{"formula": "otherwise hydrogen-terminated Si(110) surface", "case": "band of the Si-C stretch of CH3 bonded to Si (mixed with the wag of SiH2 bonded to C and Ge; one mode per cell) at the reacting site after the step SiH3CH3(g) → SiH2CH3* + H* (at two bonded surface atoms (bare Ge and bare Ge)), cell area 1.3 nm²", "xc": "rev-vdW-DF2", "remark": "the product may have lower forms", "harmonic vibrational frequency [cm-1]": 686}
{"formula": "TiTaN2", "sg": "I41/amd", "case": "interstitial Ge, an ordered alloy", "xc": "optB86b-vdW on r²SCAN geometries", "remark": "not checked against measurements; it pushes an atom of N off its site", "Ge defect formation energy (reference: elemental bulk Ge) [eV]": 9.27}
{"formula": "pristine (110) face of NiAl", "case": "ordered monolayer of the alcohol C12H26O (R-OH → RO* + ½ H2, R = dodecyl), packing density 3.46 molecules/nm², 2 per supercell", "xc": "optB88-vdW on rev-vdW-DF2 geometries", "remark": "not checked against measurements; noisy by about 0.05 eV", "substrate work function before coating [eV]": 4.88}
{"formula": "rock salt MgO", "case": "technetium-on-magnesium substitution, charge +1, spin 1, about D4h symmetry, nucleus: Tc with 6 O at 2.05 to 2.12 Å, part of the defect and with the most spin", "xc": "HSE06", "remark": "transition-metal guests' couplings missed their lab check; the orbital term is left out, and may be large", "smallest-magnitude principal value of the ⁹⁹Tc hyperfine tensor [MHz]": -210, "principal value of A(⁹⁹Tc) second largest in magnitude [MHz]": -421, "⁹⁹Tc hyperfine A-tensor eigenvalue with the largest absolute value [MHz]": -421, "core-polarization contribution to the ⁹⁹Tc isotropic hyperfine coupling [MHz]": -74.9}
{"formula": "monoclinic HfO2", "sg": "P21/c", "case": "vacancy of Hf next to interstitial H, net spin 0 μB at charge -1 and 1 μB at charge -2, in a metastable form at charge -2", "xc": "HISS + one-dimensional multiphonon theory with HSE06 coupling", "remark": "a lower electronic state was found; one charge is never the lowest (negative U); one vibration describes it poorly; the host also self-traps holes; other routes probably dominate; such values missed their lab check badly, and real capture can be far faster", "hole-capture cross section of the -2 charge state at room temperature, direct multiphonon process [cm²]": 7.5e-23}
{"formula": "amorphous Si40O70 (SiOₓ, x = 1.75)", "case": "one HF molecule, lowest-energy interstitial site of one cell, centre 2.57 Å from the nearest pristine host atom, shortest contact with the host H···O 1.64 Å, static configuration", "xc": "r²SCAN+rVV10", "remark": "the glass is a bond-switching model", "ω_harm of the guest (highest mode, fixed host) [cm-1]": 3390, "2nd highest harmonic eigenfrequency of the guest with the glass immobilised [cm-1]": 810, "3rd highest harmonic vibrational wavenumber of the guest in the rigid glass [cm-1]": 700, "harmonic wavenumber ν̃ of the 4th highest guest mode in a rigid glass matrix [cm-1]": 230, "harmonic wavenumber ν̃ of the 5th highest guest mode in a rigid glass matrix [cm-1]": 150, "harmonic wavenumber ν̃ of the 6th highest guest mode in a rigid glass matrix [cm-1]": 100}
{"formula": "BN", "sg": "F-43m", "case": "pair made of a silicon-on-boron substitution and a vacancy on the nitrogen sublattice, charge 0, spin 1, about C3v symmetry, nucleus: B with 4 N at 1.56 to 1.58 Å, 4.66 Å from the atom with the most spin, mean of 3 alike", "xc": "HSE06", "remark": "in a test radical the isotropic part was over 25% off the all-electron value", "smallest-magnitude principal value of the ¹¹B hyperfine tensor [MHz]": 2.40, "intermediate-magnitude principal value of A(¹¹B) [MHz]": 2.50, "¹¹B principal hyperfine component Azz (largest in magnitude) [MHz]": 4.04, "core-polarization correction to the ¹¹B Fermi-contact hyperfine coupling [MHz]": -0.26}
{"formula": "uncovered (111) face of aluminum", "case": "O atom (in CH2O; bonded to C, and to 2 Al of the surface) of the adsorbed product of the step OMe* → H2C=O* + H* (earlier: OMe is adsorbed alone), coverage 0.91 × 10¹⁴ cm⁻²", "xc": "RPBE ΔSCF on r²SCAN+rVV10 geometries", "remark": "its lab check passed, but had no case like this; the product may have lower forms", "BE(O 1s) relative to the Fermi edge with single-line experimental calibration [eV]": 531.85}
{"formula": "oxidation of the Ge-H bond of Ge(SiH3)3-H (SiGe cluster model) by peracetic acid(aq) with HF(aq)", "case": "microsolvated by 3 additional waters, 1 M etchant with its components preassociated, oxidation in a single step", "xc": "PBE0-D3(BJ)/SMD//B3LYP-D4", "remark": "this method missed its lab check", "relative Gibbs energy of the pre-reactive complex (25 °C, separated reactants as zero) [kJ/mol]": 21.5, "free-energy barrier from the separated reactants for formation of the Ge–O and H–O bonds with cleavage of the Ge–H and O–O bonds at 25 °C [kJ/mol]": 97.6, "ΔG(separated reactants → product complex) at 25 °C [kJ/mol]": -336.0}
{"formula": "cassiterite (SnO2)", "case": "manganese-on-tin substitution, charge 0, spin 3/2, about D2h symmetry, nucleus: O with 3 Sn at 2.06 to 2.08 Å, 4.62 Å from the atom with the most spin, mean of 2 alike", "xc": "r²SCAN on HSE06 geometries", "remark": "in a test radical the isotropic part was over 25% off the all-electron value", "isotropic hyperfine parameter a for ¹⁷O [MHz]": 0.33, "anisotropic ¹⁷O hyperfine coupling constant b (A∥ = a + 2b) [MHz]": 0.23}
{"formula": "bare Cu(111)", "case": "C atom (bonded to 3 H and C; one of 2 alike) of intact adsorbed SiH3(NEt2), coverage 1.14 per nm²", "xc": "RPBE ΔSCF on r²SCAN+rVV10 geometries", "remark": "not checked against measurements; the hole is probably overscreened in this small cell", "core-level C 1s binding-energy shift (relative to C bonded to 3 H and C in gaseous SiH3(NEt2), after adding the adsorbate-free surface's work function) [eV]": -0.96}
{"formula": "wurtzite AlN", "sg": "P6_3mc", "case": "pair made of a hafnium-on-aluminum substitution and a vacancy on the nitrogen sublattice, spin state with total moment 1 μB for defect charge +3 and 0 μB for defect charge +2", "xc": "HSE06", "remark": "the pair isn't bound at some charges", "ε(+3/+2) − Ev [eV]": 0.47, "Ec − ε(+3/+2) [eV]": 5.12}
{"formula": "amorphous Al2O3 on bixbyite In2O3(001)", "case": "Al atom (bonded to 4 O at 1.71 to 1.81 Å; 2.5 Å from the defect's centre; 0.7 Å into the amorphous Al2O3 from the interface) at an O vacancy (charge +2; 1.9 Å into the amorphous Al2O3 from the interface) in a stack", "xc": "HSE06", "remark": "one small model of the interface; includes a wider rearrangement of the stack", "IAO atomic charge of aluminum in the electronic ground state [e]": 1.30}
{"formula": "thermal ALD of Rh on Rh(211) from Rh(EtCp)(cod), then HCOOH", "case": "doses: 10 Pa for 2 s then 100 Pa for 10 s, with 5 s purges, cod: 1,5-cyclooctadiene", "xc": "a mean-field microkinetic model on optB88-vdW//rev-vdW-DF2 (worse than guessing on published processes)", "remark": "this model missed its lab check; every site acts as a step edge in the model; the precursor already loosens a ligand as it lands; the model has no sink for the precursor's carbon, so any that stays limits growth; no growth of Rh, with solid C favoured; that may be false, as this functional puts deposition too far uphill", "net Rh GPC at 100 °C [atoms/nm²]": 0.00, "net Rh GPC at 200 °C [atoms/nm²]": 0.00}
{"formula": "amorphous In-Ga-Zn-O (In:Ga:Zn = 4:1:1)", "case": "O atom (bonded to 1 In and 2 Zn; to 2 In and 2 Zn without the defect; 3.46 Å from the defect) at an O vacancy (charge +2; the missing O was bonded to 4 In; nearest metals In at 2.0 Å, In at 2.3 Å, In at 2.5 Å, In at 2.6 Å and In at 3.1 Å)", "xc": "LAK on r²SCAN geometries", "remark": "such values missed their lab check; a learned potential made the glass; includes a lasting rearrangement of the glass", "C_Q(¹⁷O) [MHz]": 4.39}
{"formula": "NbN", "sg": "P-6m2", "case": "silver diffusion by exchange with a vacancy, replacing niobium, with a niobium-site vacancy as its partner", "xc": "optB86b-vdW on r²SCAN geometries", "remark": "not checked against measurements", "solute–vacancy binding energy (positive = attractive) [eV]": 0.42}
{"formula": "amorphous SiO2 surface carrying 4.1 × 10¹⁴ OH/cm²", "case": "band of the antisymmetric C-H stretch of CH3 bonded to N (the highest in wavenumber of 3 such; one mode per cell) at the reacting site before the step O-H* + (O)2Hf(NEtMe)2* → (O)3Hf(NEtMe)* + HNEtMe (earlier: Hf(NEtMe)4 binds at O-H and loses NEtMe as HNEtMe, then the grafted group loses NEtMe as HNEtMe to another O-H), cell area 1.5 nm²", "xc": "PBEsol", "remark": "not checked against measurements; one small patch, and a learned potential made the glass", "per-cell infrared absorption intensity for light polarized normal to the surface [km/mol]": 3.9}
{"formula": "amorphous indium gallium oxide with an atomic In:Ga ratio of 1:5", "case": "In atom (bonded to 6 O; 2.84 Å from the defect) at interstitial H (charge +1; as a hydroxyl; nearest metals Ga at 2.3 Å, Ga at 2.5 Å, In at 2.8 Å, Ga at 2.8 Å and In at 3.3 Å)", "xc": "HSE06 on r²SCAN geometries", "remark": "such values missed their lab check, which had only other elements; a learned potential made the glass; includes a lasting rearrangement of the glass", "¹¹⁵In quadrupolar coupling constant C_Q [MHz]": 237}
{"formula": "ZB GaAs", "case": "native arsenic interstitial, overall spin moment 0 μB when the defect charge is +1, 1 μB when it is 0, metastable arrangement when it is 0", "xc": "HSE06", "mass-weighted lattice relaxation ΔQ between the +1 and 0 charge states [amu^½ Å]": 13.49, "largest shift in atomic position between the relaxed +1 and 0 charge states [Å]": 0.76}
{"formula": "HfO2 (monoclinic, (010) orientation) between TiN(001) electrode layers", "case": "N atom (bonded to 1 N at 1.40 Å and 4 Ti at 1.99 to 2.13 Å; 2.5 Å from the defect's centre; 0.3 Å into the electrode from the electrode's outer plane) at interstitial O (2.3 Å into the electrode from the electrode's outer plane) in a stack", "xc": "r2SCAN", "remark": "one small model of the interface; the stack has a lower, rebuilt form; includes a wider rearrangement of the stack; atoms move off their sites", "Bader atomic charge QB(N) in the electronic ground state [e]": -1.08}
{"formula": "bare amorphous InGaZnO4", "case": "band of the antisymmetric Al-C stretch of CH3 bonded to Al (mixed with the skeletal bend at Al bonded to two C and two O; one mode per cell) at the reacting site before the step AlMe2* → AlMe* + Me* (earlier: AlMe3 monomer dissociates at its bond to Me), cell area 1.2 nm²", "xc": "PBEsol", "remark": "not checked against measurements; one small patch, and a learned potential made the glass", "per-cell infrared absorption intensity for light polarized normal to the surface [km/mol]": 1.7}
{"formula": "C at an interstitial site near the interface between (1-100)-oriented 4H-SiC and its SiO2 overlayer", "case": "depth 1.0 Å in amorphous SiO2 measured from interface 1, bonds to 1 C and 1 O in the +2 charge state and to 1 O in the -2 state", "xc": "HSE06", "remark": "one site in one model", "net spin moment, q = +2 [μB]": 0.00, "nearest-neighbor distance of the C atom, to O, charge state +2 [Å]": 1.131, "atomic charge of C in the intrinsic atomic orbital basis, charge state +2 [e]": 0.55}
{"formula": "alpha-Al2O3", "sg": "R-3c", "case": "Y on Al's site next to interstitial H, charge 0, spin 1/2, about C1 symmetry, nucleus: O with 4 Al at 1.85 to 1.98 Å and 1 H at 2.06 Å, 2.06 Å from the atom with the most spin", "xc": "r²SCAN on HSE06 geometries", "remark": "this charge is never the stable one; in a test radical the isotropic part was over 25% off the all-electron value", "isotropic hyperfine parameter a for ¹⁷O [MHz]": -40.8, "anisotropic ¹⁷O hyperfine coupling constant b (A∥ = a + 2b) [MHz]": -9.30}
{"formula": "rhombohedral YOF", "sg": "R-3m", "case": "Se on F's site", "xc": "HSE06", "remark": "a further charge may be stable; not checked against measurements", "most positive stable charge [e]": 5, "q_min (lowest stable charge state) [e]": -1}
{"formula": "CH3CH2I adsorbate on Ru(0001) with a preadsorbed Me-amd density of 3.1 nm⁻²", "case": "1.59 nm² cell, Me-amd: N,N'-dimethylacetamidinate", "xc": "rev-vdW-DF2", "q_ads (Bader) [e]": -0.17, "change in surface work function after adsorption [eV]": 0.04, "highest harmonic vibrational frequency of the adsorbate [cm-1]": 3054}
{"formula": "gas-phase reaction MnCp(CO)2(CNMe) → MnCp(CO)(CNMe) + CO", "case": "CNMe: methyl isocyanide", "xc": "a collision-limit estimate on PBE0-D3(BJ)", "remark": "not checked against measurements", "upper-bound log10 k(p→∞) at 200 °C, with k in s⁻¹": -1.5, "upper-bound log10 k(p→∞) at 300 °C, with k in s⁻¹": 2.1}
{"formula": "A-type La2O3", "case": "pair made of a silicon-on-lanthanum substitution and a vacancy on the oxygen sublattice, charge +2, at a 6-fold site of O, C1 but nearly Cs symmetry, local vibrational mode: the 4th highest of 4", "xc": "r2SCAN", "remark": "its lab check passed, but had no case like this", "harmonic frequency [cm-1]": 773, "ω_harm (defect ²⁸Si → ³⁰Si) [cm-1]": 764}
{"formula": "the gas-phase protolysis WH3Br2 + H2 → WH4Br + HBr", "xc": "PW6B95-D3(BJ)//ωB97X-D3(BJ)", "remark": "the same calculation in ωB97M-V missed its lab check on transition metals' reaction enthalpies; strong spin-orbit coupling is left out", "ΔrH(298 K) [kJ/mol]": 152.6}
{"formula": "zinc blende ZnSe", "case": "pair made of a vacancy on the zinc sublattice and a vacancy on the zinc sublattice, charge -2, atom: Se with 3 Zn at 2.38 to 2.41 Å, 2.3 Å from the defect", "xc": "PBEsol ΔSCF on r²SCAN geometries", "remark": "such values missed their lab check, which had only other elements", "ΔBE(Se 3d) vs. defect-free bulk [eV]": -1.32}
{"formula": "amorphous In-Ga-Zn-O (In:Ga:Zn = 1:4:1)", "case": "O atom (bonded to 1 In and 3 Ga; 2.81 Å from the defect) at interstitial H (charge -1; as H on metal; nearest metals Ga at 1.6 Å, Ga at 2.1 Å, In at 3.1 Å, Ga at 3.3 Å and Ga at 3.4 Å)", "xc": "r2SCAN", "remark": "such values missed their lab check; a learned potential made the glass; usually not the lowest form at this charge; includes a lasting rearrangement of the glass", "C_Q(¹⁷O) [MHz]": -2.54, "electric field gradient asymmetry parameter": 0.87}
{"formula": "NiSi", "sg": "Pnma", "case": "Nb on Ni's site", "xc": "PBEsol on r²SCAN geometries", "remark": "not checked against measurements", "defect formation energy of dissolved Nb, chemical potentials fixed by bulk Nb and bulk Ni [eV]": 2.02}
{"formula": "the gas-phase protolysis CrO2Cl2 + HN(CH3)2 → CrO2(N(CH3)2)Cl + HCl", "xc": "PW6B95-D3(BJ)//ωB97X-D3(BJ)", "remark": "the same calculation in ωB97M-V missed its lab check on transition metals' reaction enthalpies", "ΔrH(298 K) [kJ/mol]": -25.1}